Simulation summary

1. rhombohedral Ba2SbBr (R-3m): r2SCAN's bands fitted to HSE06's (with spin-orbit coupling) band gap of the bands used, in HSE06 with spin-orbit coupling 1.28 eV
2. B33 ZrNi (Cmcm): DFT-r2SCAN density 7.53 g/cm³, energy above competing phases -69 meV/atom, cohesive energy 5.61 eV/atom, states at Fermi level 0.49 per eV per atom; vs experiment: cohesive energy 5.88 eV per atom (B33 (CrB type))
3. monoclinic AlNbO4: DFT-HSE06 net magnetic moment 0.0 μB/atom
4. orthorhombic NbMoB2 (Amm2), spin-orbit: if heavy: DFT-r2SCAN logarithmic mean energy of the phonons that couple 31.9 meV, London penetration depth without defects in r2SCAN, with any correction for spin-orbit coupling 41 nm, coherence length without defects in r2SCAN, with any correction for spin-orbit coupling 158 nm, spread of the superconducting gap over the Fermi surface in r2SCAN, with any correction for spin-orbit coupling 35 %, product of λ and the phonons' mean square energy in r2SCAN, with any correction for spin-orbit coupling 905 meV²
5. orthorhombic PtSn4 (Ccce), (010) facet: DFT-PBEsol surface energy 0.5 J/m2
6. rhombohedral Pb4SnS5 (R-3m): DFT-HSE06 computed least direct gap 0.59 eV
7. monoclinic Cu2CdIn2Se5 (Cm): DFT-HSE06 computed least direct gap 0.61 eV, computed band gap with spin-orbit coupling 0.58 eV, density 5.59 g/cm³, energy above competing phases 12 meV/atom
8. SrMgB2O5 (P21/c): DFT-r2SCAN shear modulus 39 GPa, Young's modulus 101 GPa
9. tetragonal Mg2PbGeP4 (I-4): AMSET without the carriers' screening of phonons (r2SCAN's bands fitted to HSE06's, with spin-orbit coupling) mobility of electrons at 900 K by AMSET 31 cm²/(V s), peak power factor with electrons at 900 K by AMSET 15.4 μW/(cm K²), Seebeck coefficient with 10¹⁹ electrons per cm³ at 900 K by AMSET -393 μV/K, peak figure of merit with electrons at 900 K for an assumed lattice 0.93, mobility of electrons at 900 K by AMSET along the second-best axis 31 cm²/(V s), rate at which polar phonons scatter electrons in the pure crystal at 900 K 97.9 per ps
10. tetragonal FeCo2 (P4/mmm): DFT-r2SCAN largest atomic moment 3.01 μB, magnetisation 2.30 T, size of the spin polarisation at Fermi level 62 %, lead of parallel spins over the best other order 219 meV per magnetic atom
11. VNi2P3 (Pmc21), (010) surface, no spin: DFT-r2SCAN surface energy 1.0 J/m2
12. MgVO3 (Cmcm), temperature: 300, mass of: V, mass: 200.0: Boltzmann equation in r2SCAN, with V's mass set to 200 (remark: without scattering by spins) lattice thermal conductivity along b at 300 K by the Boltzmann equation in r2SCAN, with one element's mass changed 9.52 W/(m K), lattice thermal conductivity along c at 300 K by the Boltzmann equation in r2SCAN, with one element's mass changed 11.35 W/(m K)